{"formula": "HfVW2N2", "sg": "No. 38", "xc": "r²SCAN", "density of states within about 0.2 eV of the Fermi level [states/eV per atom]": 0.525}
{"formula": "NbW2S6", "sg": "No. 8", "case": "in the unit cell of NbW2Se6", "xc": "r2SCAN+rVV10", "density of states within about 0.2 eV of the Fermi level [states/eV per atom]": 0.252}
{"formula": "UPdAu4", "sg": "No. 216", "xc": "vdW-DF-cx", "density of states within about 0.2 eV of the Fermi level [states/eV per atom]": 3.213}
{"formula": "Ca2Pt6Si", "sg": "No. 12", "xc": "EV93", "density of states within about 0.2 eV of the Fermi level [states/eV per atom]": 0.337}
{"formula": "RhPdO2", "sg": "No. 166", "xc": "HSE", "density of states within about 0.2 eV of the Fermi level [states/eV per atom]": 0.090}
{"formula": "Fe5Al", "sg": "No. 12", "case": "nonmagnetic calculation", "xc": "GGA-PBEsol", "density of states within about 0.2 eV of the Fermi level [states/eV per atom]": 1.605, "energy relative to the ferromagnetic start [meV per Fe atom]": 155.4}
{"formula": "Hf3AuN", "sg": "No. 221", "case": "+2% isotropic strain within the (110) plane", "xc": "OFR2", "density of states within about 0.2 eV of the Fermi level [states/eV per atom]": 0.555, "energy relative to the unstrained cell [meV/atom]": 11.70, "mean in-plane stress, positive in tension [GPa]": 5.785}
{"formula": "Ti4WC4N", "sg": "No. 166", "xc": "AM05", "density of states within about 0.2 eV of the Fermi level [states/eV per atom]": 0.348}